First-principles data

O vacancy near the interface of SiO$_{2}$ on Si$_{3}$N$_{4}$, layer: amorphous SiO$_{2}$, distance from interface 1: 0.4 Å, bonded atoms: 2 Si by HSE06 (remark: one site in one model; the carrier is trapped on other atoms nearby; this method missed its lab check) -> A$_{iso}$(29Si) of the atom with the highest spin population, q = -1 -872.0 MHz
Si occupying one C site near the interface between (11-20)-oriented 4H-SiC and its SiO$_{2}$ overlayer, 0.3 Å into the 4H-SiC from interface 2, at a site bonded to 1 O + 3 Si by HSE06 (remark: one site in one model; this method missed its lab check) -> A$_{iso}$(29Si) of the atom with the highest spin population, q = +1 -281.9 MHz
V_Ge near the interface of Si$_{0.75}$Ge$_{0.25}$ grown pseudomorphically on Si(001), d = 2.1 Å from interface 1 into Si$_{0.75}$Ge$_{0.25}$, NN: 4 Si by HSE06 (remark: one site in one model; this method missed its lab check) -> A$_{iso}$(29Si) of the atom with the highest spin population, q = +1 -284.1 MHz
H interstitial near the Si(110) interface with SiO$_{2}$, 0.2 Å from interface 1 into the Si, q = +1: bonded to 1 Si, q = -1: bonded to 1 Si by HSE06 (remark: one site in one model; this method missed its lab check) -> A$_{iso}$(29Si) of the atom with the highest spin population, q = 0 -352.0 MHz